Calculated properties

## Mo (molybdenum) (space group Im3̄m), O_i–O_i defect pair, 108-site supercell, 3.87 Å apart, sharing 1 host neighbour, one O beside 4 Mo, one O beside 5 Mo
r2SCAN meta-GGA results
remark: not checked against measurements; the interaction reaches far, so further shells and periodic images may matter
binding energy of the complex (positive if association is favoured): 0.313 eV

## Si₂ON₂ (disilicon dinitride oxide) (space group Cmc2₁), Si-site Mo (MoSi)
r2SCAN meta-GGA results
remark: the spin is unsure
unpaired electron number in the q = -4 state: 2

## gas-phase dissociative electron attachment e⁻ + TaO(OH)(OtBu)2 → TaO(OtBu)2⁻ + OH
r2SCAN-D4//ωB97X-D3(BJ) results
remark: not checked against measurements
thermodynamic energy threshold E_thr at 0 K: 4.57 eV

## Pt adatom on single-layer 1T-SnS₂
transition-state theory on r2SCAN+rVV10 results
remark: this method missed its lab check on barriers
per-path rate constant for hopping in the lowest-barrier direction at 25 °C: 5.7e-19 s⁻¹
per-path rate constant for hopping in the lowest-barrier direction at 100 °C: 9.8e-13 s⁻¹
per-path rate constant for hopping in the lowest-barrier direction at 250 °C: 1.2e-05 s⁻¹
per-path rate constant for hopping in the lowest-barrier direction at 400 °C: 0.11 s⁻¹

## HfSiO4 (space group I41/amd), Er on Hf's site
DD-RSH-CAM results
remark: a lower state may be missing; the carriers may be the host's own; a charge may not be stable; a further charge may be stable; this method missed its lab check
most positive thermodynamically stable charge state: 1 e

## aminated m-HfO₂(001) carrying 3.8 μ2-NH₂ and 3.8 μ2-OH per nm², band of the bend of OH bonded to two Hf (the higher in wavenumber of 2 such; one mode per cell) at the reacting site before the step N-H* + SiMe3(NMe2) → N-SiMe3* + HNMe2, computational cell 1.1 nm² in area
r2SCAN+rVV10 results
remark: such values missed their lab check in r2SCAN+rVV10
harmonic normal-mode frequency: 1212 cm-1
harmonic frequency with H replaced by D: 874 cm-1

## the reaction Ru(CH2CHCHCH2)(PhEt)* → Ru(CH2CHCCH2)(PhEt)* + H* on Ru(10-15) precovered with 1.2 PhEt per nm², 1.69 nm² cell, PhEt: ethylbenzene
optB88-vdW//rev-vdW-DF2 results
remark: the same calculation in rev-vdW-DF2 missed its lab check on clean surfaces' barriers
E_TS relative to the gas-phase reactant: -4.09 eV

## 4H-silicon carbide, complex of a vacant Si site and Si-site vanadium, first defect on the hexagonal (h) and second on the cubic (k) Si site, net magnetic moment 1 μB when the charge is 0 and 2 μB when it is -1
HISS results
remark: the same atoms are lower as another defect; the spin is unsure; may be a broken-symmetry spin state
ΔQ in the one-dimensional configuration coordinate diagram (0/-1): 0.79 amu^½ Å
largest atomic displacement between the 0 and -1 charge states: 0.07 Å

## the reaction ZrCp2Cl2(g) + 2 SiH3CH3(g) → ZrSi2(s) + 2 CpH(g) + 2 CH4(g) + 2 HCl(g)
r2SCAN+rVV10//rev-vdW-DF2 results
remark: this method missed its lab check, putting depositions too far uphill
reaction energy without zero-point or thermal corrections: 2.97 eV
free energy change of the reaction at 200 °C, 1 bar of each gas: 1.24 eV
free energy change of the reaction at 300 °C, 1 bar of each gas: 0.86 eV
free energy change of the reaction at 400 °C, 1 bar of each gas: 0.49 eV

## H-decorated O vacancy near the interface of amorphous La₂O₃ on amorphous SiO₂, at a depth of 0.5 Å in amorphous La₂O₃ from interface 1
r2SCAN meta-GGA results
remark: one site in one model; shallow levels aren't counted; the passivant doesn't stay bonded at the defect; a nearby site is lower; a lower state of another sort isn't counted; includes a wider rearrangement of the stack
stable charge state at the VBM of amorphous La₂O₃: 3 e
stable charge state at the CBM of amorphous La₂O₃: -1 e

## baddeleyite (zirconia), Ga–Cl defect pair (GaZr–ClO), charge -1, spin 1/2, on the O site with 3 Zr at a mean 2.09 Å, about C1 symmetry, nucleus: Zr with 7 O at 2.05 to 2.30 Å, 3.29 Å from the atom with the most spin
HSE06 hybrid DFT results
remark: hardly checked against measurements for such a metal; this charge is never the stable one; the orbital term is left out, and may be large; the isotropic part lacks core polarization
⁹¹Zr anisotropic hyperfine coupling constant b (A∥ = a + 2b): -1.14 MHz

## the reaction CH3CHCH* → CH3CCH* + H* on Al/Ru-terminated RuAl(110)
harmonic transition-state theory on rev-vdW-DF2 results
remark: this method missed its lab check on barriers; the saddle is mainly another motion than the bond's breaking
log10 of the forward rate constant in s⁻¹ at 200 °C: 8.4
log10 of the forward rate constant in s⁻¹ at 300 °C: 9.1
log10 of the forward rate constant in s⁻¹ at 400 °C: 9.6
log10 of the reverse reaction rate per site in s⁻¹ at unit coverages and 300 °C: 1.6

## (101) surface of α-cristobalite SiO₂ with 4.9 Q³ silanols/nm², band of the Si-O stretch of OH bonded to Si (mixed with the motion of the slab's own bonds; the lower in wavenumber of 2 such; one mode per cell) at the reacting site after the step O-SiMe3* + AlMe2(OiPr) → O-AlMe(OiPr)* + SiMe4 (earlier: SiMe3(NMe2) binds at O-H and loses NMe2 as HNMe2), computational cell 1.6 nm² in area
DFT (PBEsol) results
remark: such values missed their lab check in r2SCAN+rVV10; the product may have lower forms
harmonic normal-mode frequency: 900 cm-1

## H at an interstitial site in amorphous In-Hf oxide (In:Hf = 5:1 at. ratio), avg. over sites
DD-PBE0 results
remark: a learned potential made the glass; leaves out levels buried in the valence band, so may be too shallow
occupied Kohn-Sham level of H relative to the CBM, charge state -1: -2.66 eV

## amorphous In-Ga oxide (In:Ga = 1:5), O atom (bonded to 3 Ga; 3.58 Å from the defect) at an O vacancy holding one H (charge -1; as H on metal; the missing O was bonded to 1 In and 2 Ga; nearest metals Ga at 1.7 Å, In at 1.9 Å, Ga at 2.1 Å, Ga at 3.1 Å and Ga at 3.6 Å)
r2SCAN meta-GGA results
remark: such values missed their lab check; a learned potential made the glass; metals trap two of the electrons, and in HSE06 such forms are almost never as stable as charge +1
¹⁷O quadrupole coupling constant (C_Q): 5.66 MHz
quadrupolar asymmetry parameter η_Q: 0.82

## gaseous Co(tBu-dad)2, name: bis(1,4-di-tert-butyl-1,4-diazabutadiene)cobalt
ωB97M-V//ωB97X-D3(BJ) results
remark: spin-contaminated
ground-state 2S + 1 value: 2

## the reaction Pt(CH3)2(CO)2* → Pt(CH2)(CH3)(CO)2* + H* on Si-terminated PtSi(011) (axes b < a < c) precovered with 2.5 H per nm², 1.58 nm² cell
RPBE//rev-vdW-DF2 results
E_TS relative to the gas-phase reactant: 1.31 eV
ΔE_a,app (covered − clean), with gas-phase reference states: 0.69 eV

## pristine (0001) facet of β-phase Si₃N₄, N atom (bonded to 2 C and Sn; N-C 1.44 Å, N-Sn 2.04 Å) of intact adsorbed Sn(NMe2)4, adsorbate coverage of 0.67 per nm²
r2SCAN ΔSCF on r2SCAN+rVV10 geometries results
remark: not checked against measurements; the surface is metastable, as it has a lower form
N 1s binding energy shift with respect to N bound to 2 C and one Sn in gas-phase TDMASn: 0.61 eV
N 1s BE shift (initial-state only, vs. N bound to 2 C and Sn in TDMASn gas): 1.42 eV
final-state effect in the N 1s core-level binding energy shift with respect to N coordinated to 2 C and Sn in gas-phase TDMASn: -0.81 eV

## reaction Ir(hfac)(CO)₂* → Ir(CF₃C(O)CC(CF₃)O)(CO)₂* + H* on Ir(111) precovered with 5.0 O per nm², 1.61 nm² cell, hfac: hexafluoroacetylacetonate
rev-vdW-DF2 results
remark: the barrier may be far too high, as the path may not begin at the reactant's lowest pose
C-H bond length in the transition state (breaking bond): 1.50 Å
magnitude of the imaginary vibrational wavenumber at the saddle point, slab kept rigid: 731 cm-1
Q_ads^TS (Bader, net): -0.32 e
zero-point vibrational energy correction to the forward reaction barrier: -0.20 eV

## single F-for-O substitution in an amorphous oxide with cation composition In:Ga:Zn = 1:4:1, for E_F at the conduction band minimum and ½F₂ and ½O₂ reservoirs, at the oxygen site formerly bound to gallium at 1.82 and 1.83 Å and zinc at 2.02 Å
HSE06 (relaxed in HSE06) results
remark: a learned potential made the glass; not checked against measurements; one site in one model; it settled at another place or with other bonds; includes a lasting rearrangement of the glass
formation energy at charge +1: -0.46 eV

## amorphous indium gallium zinc oxide with an atomic ratio of In:Ga:Zn = 4:2:3, O atom (neighbours In at 2.11 Å (which has 5 O), In at 2.11 Å (5 O), In at 2.12 Å (5 O); 2.59 Å from the defect) at an O vacancy (charge +2; the missing O was bonded to 4 In; nearest metals In at 2.3 Å, In at 2.5 Å, In at 2.6 Å, Zn at 3.2 Å and In at 3.4 Å), broadening width 1 eV, energies corrected to reproduce the experimental peak in ZnO
r2SCAN with half a core hole results
remark: such values missed their lab check; a learned potential made the glass
X-ray absorption onset E_onset at the O K edge (0.25 Mb criterion): 531.09 eV
intensity-weighted mean energy of the O K-edge absorption (528–548 eV): 538.27 eV
O K-edge XAS peak position (1st of 3 peaks): 532.6 eV
O K-edge absorption peak energy (2nd of 3 peaks): 537.3 eV
photon energy at the 3rd of 3 O K-edge absorption maxima: 539.4 eV

## gaseous SbCl3(NMe3), name: trichloro(trimethylamine)antimony
ωB97X-D3(BJ) results
shortest central atom–ligand distance d(Sb–Cl): 2.339 Å
longest Sb–Cl distance from the central atom to a ligand: 2.378 Å
d(Sb–N): 2.599 Å
minimum bond angle θ(Cl–Sb–Cl): 92 degrees
widest angle at antimony between two Sb–Cl bonds: 99 degrees
min ∠Cl-Sb-N: 82 degrees

## (Zn, W) co-doped monoclinic ZrO₂ (P21/c) with 6.25% Zn and 6.25% W on the cation sites, zero external stress, random alloy modelled by one Zr₂₈Zn₂W₂O₆₄ SQS
r2SCAN+rVV10 results
mean Bader net atomic charge on zinc: 1.41 e
mean Bader net atomic charge on zirconium: 2.68 e
mean Bader net atomic charge on tungsten: 3.14 e
mean Bader net atomic charge on oxygen: -1.31 e

## wurtzite gallium nitride, Li–Ca defect pair (Liᵢ–Ca_Ga), charge +1, spin 1/2, about Cs symmetry, nucleus: Ga with 4 N at 1.93 to 1.95 Å, 4.6 Å from the atom with the most spin, mean of 2 alike
PBEsol on HSE06 geometries results
remark: the isotropic part lacks core polarization
Fermi contact term for ⁶⁹Ga: -9.40 MHz
b(⁶⁹Ga) (axial hf term, A∥ = a + 2b): 3.43 MHz

## AbbA CbA HfSSe/GaSe bilayer, HfSSe on top with its Se plane facing GaSe, then Hf, then S, stacking sequence read from the bottom up, capital letters denote anions, lattice-matched by strain
r2SCAN+rVV10 results
remark: not checked against measurements
relative stacking energy (AbbA BaC set to zero): -9.51 meV per unit cell
van der Waals gap (distance between facing atomic planes): 3.196 Å
electrostatic potential of the top vacuum region relative to the bottom one: 13.0 mV
rigid-layer shear mode frequency: 14.3 cm-1
LB mode frequency (rigid-layer approximation): 26.1 cm-1
net electron gain of the top layer from the bottom layer: 1.12 ×10¹² cm⁻²

## Ag (space group Fm-3m), in tension along [111], other stresses relaxed
r2SCAN meta-GGA results
remark: past the first instability in r2SCAN
stiffness of the softest long-wavelength acoustic mode at a tensile strain of 10%: -1.4 GPa
stiffness of the softest long-wavelength acoustic mode at a tensile strain of 17.5%: -8.2 GPa

## near-interface Si vacancy in HfSiO₄/Si(001), 8.6 Å into the Si from interface 1, upper (001) face of Si against HfSiO₄, site bonded to 4 Si, E_F at the Si VBM, vs. Si
HISS results
remark: one site in one model; the defect moves or rebonds away from this site; not converged with the cell's size; not checked against measurements
formation energy of the defect with charge q = -1: 5.51 eV

## Ni(CO)₄* → Ni(CO)₃* + CO* on CO-precovered (4.3 nm⁻²) Al/Ni-terminated NiAl(110), slab area 0.94 × 10⁻¹⁴ cm² per cell
rev-vdW-DF2 results
remark: this method missed its lab check on clean surfaces' barriers; an adsorbed state may be short-lived; it may split as it lands
activation energy from the adsorbed reactant: 0.00 eV

## single Cu adatom on Ni-substituted Ta(110) (Ni in 1/4 of the top layer)
transition-state theory on RPBE with PBEsol's prefactor results
remark: not checked against measurements; the added element's arrangement is assumed; the prefactor is assumed, and may be tenfold off
rate per path of the adatom exchange mechanism with a surface-layer atom at 25 °C: 0.36 s⁻¹
rate per path of the adatom exchange mechanism with a surface-layer atom at 100 °C: 140 s⁻¹
rate per path of the adatom exchange mechanism with a surface-layer atom at 250 °C: 120000 s⁻¹
rate per path of the adatom exchange mechanism with a surface-layer atom at 400 °C: 5.3e+06 s⁻¹

## an O vacancy near the interface of SiO2 on Si(001), 3.1 Å into the amorphous SiO2 from interface 2, at a site bonded to 2 Si
TASK results
remark: one site in one model; one charge is only metastable; its rebonding leaves an atom further out short of a bond; the defect moves or rebonds away from this site; the same calculation in HSE06 missed its lab check
0/-1 CTL with respect to the VBM of Si: 2.69 eV
0/-2 CTL with respect to the VBM of Si: 2.52 eV
-1/-2 CTL with respect to the VBM of Si: 2.36 eV

## gaseous Si(OH)(OEt)3, name: triethoxy(hydroxy)silane
binary-encounter-Bethe (BEB) theory on G0W0 levels//ωB97X-D3(BJ) results
remark: not checked against measurements
total electron-impact ionization cross section Q_ion(100 eV): 26.9 Å²
total electron-impact ionization cross section Q_ion(200 eV): 21.9 Å²
total electron-impact ionization cross section Q_ion(500 eV): 13.1 Å²
total electron-impact ionization cross section Q_ion(1000 eV): 8.02 Å²

## hydroxylated wurtzite ZnO(0001), with 5.6 bridging OH per nm², surface Zn atom (bonded to 4 O; 1.3 Å below the adsorbate-free surface's top heavy atom) beside intact adsorbed H2S, coverage 0.92 per nm²
PBEsol ΔSCF on r2SCAN+rVV10 geometries results
remark: its lab check passed, but had no case like this; the slab has an unscreened polarization field; the slab's own field lowers the top's lines by roughly 0.2 eV against the substrate's; its calibration, in a metal, may not carry over; at best metastable, as a reacted form is lower; a bond of the surface opens
Zn 2p3/2 core ionization energy (relative to the vacuum level of the surface with no adsorbate, calibrated using one experimental peak): 1024.65 eV